First-principles data

Crystal; Symmetry; System; Functional; Remark; Conduction-band effective mass [mₑ]
LuAl3O6; R3; +1.6% uniaxial strain along [1-100]; optB88-vdW; -; 0.39
CaBi2SnO6; #148; +1.5% biaxial strain parallel to (0001), zero out-of-plane strain; SCAN; doubtful; 0.58
Zn7S4Se3; R3m; -; mBJ; -; 0.24
KNaBr2; P-3m1; on the lattice of KAgBr2; DFT (LDA); -; 0.32
GeSc2S2Te2; I-4m2; -; DFT-r2SCAN; doubtful: the gap is so narrow that the bands may be inverted; 0.32
GaAl2B3N6; #156; -; DFT-r2SCAN; doubtful; 0.59
BaSr2Zr3O9; Cmmm; -; DFT-PBE; -; 0.51
Sr2SnZrO6; #225; -; DFT-PBEsol; -; 0.37